DFT results

r²SCAN predicts that Ca<sub>3</sub>Rh<sub>2</sub>Bi<sub>3</sub> (Cmcm) has an E<sub>form</sub> of -0.71 eV per atom.
HSE gives Ac<sub>5</sub>C<sub>2</sub>Br<sub>9</sub> (P-1) a theoretical E<sub>g</sub>^dir of 2.16 eV.
r²SCAN gives Mg4ZnO5 (C2/m) a DOS effective mass of electrons m<sub>de</sub> of 0.35 mₑ, a valence-band DOS effective mass of 3.22 mₑ, a smallest splitting between the lowest and next conduction bands near the conduction band minimum of 4.15 eV, a smallest principal value of the conduction-band effective mass tensor of 0.36 mₑ, an effective electron mass m<sub>n</sub>* in the direction of largest mass of 0.36 mₑ and a splitting between the spin-up and spin-down conduction band minima of 0.00 eV.
r²SCAN+rVV10 predicts that MgZr<sub>4</sub>N<sub>5</sub> (I4/m) has a volume of 11.7 Å3/atom.